pristine (100) facet of Cu, ordered monolayer of the phosphonic acid C10H6F17O3P (R-PO(OH)2 → RPO3* + H2, R = 1H,1H,2H,2H-perfluorodecyl), 1-molecule cell, 2.63 molecules/nm² | rev-vdW-DF2 (remark: this kind of calculation missed its lab check; such changes were mostly too negative) | ΔΦ 1.57 eV
gas-phase reaction GeMe3(NHiPr) → GeHMe3 + HN=CMe2 | transition-state theory on PBE0-D3(BJ) (remark: not checked against measurements) | log10 of the HPL rate constant k∞ in s⁻¹ at 200 °C -18.9 | log10 of the HPL rate constant k∞ in s⁻¹ at 300 °C -13.4 | log10 of the HPL rate constant k∞ in s⁻¹ at 400 °C -9.4
clean molybdenum (110) surface, reaction W(CO)6 → W(CO)5* + CO* (dissociative adsorption), 1.12 nm² surface cell | r2SCAN+rVV10 (remark: not checked against measurements) | adsorption energy prior to reaction, negative for binding -5.32 eV | product energy referenced to the separated reactants -5.76 eV | reaction energy at the most stable site found, from separated reactants to product -6.40 eV
low-density amorphous InGaZnO4 (4.75 g/cm³) containing one interstitial O2 molecule, EF = E_CBM, with respect to O2(g), site bordering a void, geometry at charge 0: spin-triplet O2, both O atoms without metal bonds | HISS (remark: a learned potential made the glass; not checked against measurements, and a related check on crystals missed; without dispersion; one site in one model; includes a lasting rearrangement of the glass) | E^f (q = -2) -1.23 eV
a-InZnO (In:Zn = 2:1), O atom (bonded to 3 In and 1 Zn; 3.30 Å from the defect) at an O vacancy holding two H (charge +2; as one H on metal and a hydroxyl; the missing O was bonded to 4 In; nearest metals In at 2.1 Å, In at 2.2 Å, In at 2.7 Å, In at 3.1 Å and In at 3.5 Å) | DFT (r2SCAN) (remark: such values missed their lab check; a learned potential made the glass) | ¹⁷O QCC (C_Q) -1.50 MHz | quadrupolar asymmetry 0.72
beta-Si3N4 (P63/m), H–H defect pair (H_i–H_i), charge 0, C3h symmetry, local vibrational mode: the only one, mainly a stretch of H-H | PBEsol at r2SCAN's lattice | ω_harm 4213 cm-1
clean Si(001) 2×1, reaction SiHCl3(g) → SiCl3* + H* (dissociative adsorption) at the two atoms of one dimer (bare Si and bare Si), 2.36 nm² surface cell | r2SCAN+rVV10 | Si–Si distance for the bond formed in the reaction, in the product 2.34 Å | length of the newly formed H-Si bond in the product 1.49 Å
Lu3TlC (Pm-3m), r2SCAN-relaxed structure | HSE06 + Boltzmann transport with a constant mean free path (remark: the same calculation in r2SCAN missed its lab check; its Fermi surface is small, so slight doping could change this greatly) | apparent carrier conc. n_Hall at 295 K (from magnitude of avg. RH) 0.0362 ×10²² cm⁻³ | Hall mobility per nm of mean free path at 295 K 8.72 cm²/(V s)
pristine (0001) facet of Ru, ordered monolayer of the phosphonic acid C4H11O3P (R-PO(OH)2 → RPO3* + H2, R = butyl), 2-molecule cell, 4.54 molecules/nm² | rev-vdW-DF2 | tail gauche bond count 0 per cell | average number of bonds to the surface 3 per molecule | average length of the bonds between the molecule's oxygen and surface ruthenium 2.04 Å
gas-phase dissociative ionization e⁻ + allyl → CH2=C=CH2 + H⁺ + 2 e⁻, parent molecule: allyl radical | PBE0-D3(BJ)//ωB97X-D3(BJ) (remark: not checked against measurements) | Eth (thermochemical, 0 K) 16.12 eV
parallel-oriented MoSe2 bilayer during a lateral shift of its top layer from AbA BcB to AbA CaC stacking, under a normal load of 0.5 GPa, stacking sequence read from the bottom, uppercase = anion | HSE06-D3(BJ) on r2SCAN+rVV10 geometries (remark: not checked against measurements) | change in the electrostatic potential rise from the vacuum below to the vacuum above 107.0 mV | switchable 2D sheet polarization (half the size of the change in dipole per area normal to the plane) 0.474 pC/m
the gas-phase dissociative ionization e⁻ + ZrCp2Me → ZrCp2 + CH3⁺ + 2 e⁻ | r2SCAN-D4//ωB97X-D3(BJ) (remark: not checked against measurements) | Eth (thermochemical, 0 K) 12.83 eV